Computed values

| Formula | Symmetry | System | Theory | Remark | Result |
|---|---|---|---|---|---|
| TiVWB3 | Pmn21 | - | r2SCAN meta-GGA | - | mass density 8.83 g/cm³; formation energy with respect to competing phases 43 meV/atom; cohesive energy per atom 6.80 eV per atom; density of states at the Fermi level 0.22 per eV per atom |
| intermetallic TiIn | P4/mmm | - | r2SCAN meta-GGA | - | ΔH_f -0.3 eV per atom |
| Sr4O3 (strontium oxide) | R-3m | - | r2SCAN meta-GGA | - | ΔH_f -2.4 eV per atom |
| intermetallic VCo8Al7 | Pm-3m | - | r2SCAN meta-GGA | - | G 125 GPa; Young's modulus 306 GPa |
| N2O10Y2Zr5 | P-1 | - | r2SCAN meta-GGA | - | net spin moment 0.0 μB per atom |
| Li2Tc4O9 (lithium technetium oxide) | C2/c | (0 0 1) facet | r2SCAN meta-GGA | may be polar | surface energy 1.2 J/m² |
| zinc zirconate (ZnZrO3) | C2/m | - | r2SCAN meta-GGA | - | ΔH_f -2.8 eV per atom |
| intermetallic HfAg3 | Pmmn | - | r2SCAN meta-GGA | - | mass density 11.64 g/cm³; cohesive energy per atom 3.72 eV per atom; density of states at the Fermi level 0.516 per eV per atom |
| BaIrTe3 (barium iridium telluride) | P63/mmc | - | r2SCAN meta-GGA | - | mean atomic volume 32 Å³ per atom |
| Al6CrFeHf3Zr | P3m1 | - | r2SCAN meta-GGA | - | highest magnetic moment on any atom 2.89 μ_B; magnetic polarization J 0.06 T; absolute DOS spin polarization at E_F 38 %; energy of the lowest non-ferromagnetic order relative to the ferromagnetic state -71 meV per magnetic atom |
| Cs2BaTe2 (cesium barium telluride) | Ibam | - | r2SCAN+rVV10 | - | mean atomic volume 56 Å³ per atom |
| MnOS3Sr2 | P2 | - | r2SCAN meta-GGA | - | ΔH_f -2.0 eV per atom |
| Sr3VSb3 (strontium vanadium antimonide) | Cmce | - | r2SCAN meta-GGA | the magnetic order is undecided | highest magnetic moment on any atom 2.07 μ_B; magnetic polarization J 0.05 T; energy of the lowest non-ferromagnetic order relative to the ferromagnetic state -1 meV per magnetic atom |
| CuPtS2 (copper platinum sulfide) | Pmmm | - | r2SCAN+rVV10 | - | net spin moment 0.0 μB per atom |
| Ti4GaB6 | Pmmm | - | r2SCAN meta-GGA | - | ΔH_f -1.0 eV per atom |
| intermetallic BaLa5Ga3 | I4/mmm | - | r2SCAN meta-GGA | the magnetic order is undecided | highest magnetic moment on any atom 0.10 μ_B; magnetic polarization J 0.02 T; absolute DOS spin polarization at E_F 4 % |